Q: What does HSE06 with spin-orbit coupling where it matters give for AgMn<sub>3</sub>Cl<sub>8</sub> (No. 12) (remark: without spin-orbit coupling)?
A: The electron band mass is 1.94 m_e.

Task: estimate the DFT (PBEsol) result for HgBe2Te3 (Cc) (temperature: 300).
Answer: κ<sub>L</sub> in the highest-conductivity direction (BTE, PBEsol, 300 K) 4.08 W m⁻¹ K⁻¹, average κ<sub>L</sub> at 300 K without isotope scattering (PBEsol, phonon BTE) 3.85 W m⁻¹ K⁻¹, τ<sub>4ph</sub>⁻¹/τ<sub>tot</sub>⁻¹ of heat-carrying modes (300 K, BTE, PBEsol) 12.9 %, Λ<sub>50</sub> (PBEsol phonon BTE, 300 K) 270.1 nm, lattice thermal conductivity along the a axis at 300 K from the Boltzmann transport equation with the PBEsol functional 3.97 W m⁻¹ K⁻¹ and lattice thermal conductivity along the b axis at 300 K from the Boltzmann transport equation with PBEsol 3.53 W m⁻¹ K⁻¹

Q: What does HSE06 hybrid DFT give for La<sub>2</sub>ZnO<sub>4</sub> (No. 62)?
A: The lattice contribution to the thermal conductivity at 300 K, maximum over all directions (Boltzmann transport, HSE06) is 4.34 W m⁻¹ K⁻¹.

Task: estimate the r2SCAN+rVV10 result for a (101)-oriented kesterite AgCuZnSnSe<sub>4</sub> surface.
Answer: E<sub>surf</sub> 0.48 J/m²

Task: estimate the r2SCAN meta-GGA result for Cr<sub>3</sub>Mn<sub>8</sub>Si<sub>8</sub> (No. 62).
Answer: G 105 GPa and modulus of elasticity 250 GPa

Q: What does HSEsol give for HgCdTe<sub>2</sub> (No. 160)?
A: The formation energy is -0.40 eV per atom.

Q: What does r2SCAN+rVV10 give for ZnSnSbP (No. 24)?
A: The cell volume per atom is 26.5 Å³/atom.

Q: What does r2SCAN meta-GGA give for L21 Ni<sub>2</sub>MnAl?
A: The highest magnetic moment on any atom is 3.63 μ_B, the saturation magnetic polarisation J<sub>s</sub> is 1.16 T, the absolute spin polarisation at the Fermi level is 56 % and the energy gain of the FM state over the most stable alternative spin configuration is 48 meV per magnetic atom.